Computed values

Crystal; Symmetry; System; Method; Remark; Result
Ag2Cu5Al5; P3m1; neutral Ag vacancy (next to 9 Ag and 3 Al), 48-atom cell, from the pure elements; r2SCAN meta-GGA; doubtful; formation enthalpy 0.3 eV
LaYAsSb; R3m; -; PET-OMat-S (machine-learned potential); -; mean atomic volume 30 Å³ per atom
BaV3O8; #11; -; r2SCAN+D3(BJ)-ATM; doubtful; theoretical largest energy gap near the Fermi level 1.500 eV
Ti5WRu6; -; (001) film, ~13 Å thick ({110} of the parent cubic lattice), outermost Ru replaced by Ir; DFT (PBEsol); -; "average nearest-neighbour interatomic distance 2.610 Å; geometric thickness (center to center of the outermost atoms) 11.18 Å; nearest-neighbor distance between a substituted site and the rest of the film 2.537 Å"
(110) Zr2AuB2 surface; #65; 6.1 Å thick film; HSE06 hybrid DFT; -; theoretical bandgap 0.0 eV
Mg2ScPd2; P-3m1; (0001) surface, 11.0 Å film; r2SCAN+SOC; -; theoretical bandgap 0.0 eV
Ag3TaSSe3; #160; -; BEEF-vdW; -; heat of formation -0.4 eV/atom
In6As5Sb; P-1; Ge substituting for As (site 2 of 3), 1 in 10; r2SCAN meta-GGA; -; substitutional energy 0.9 eV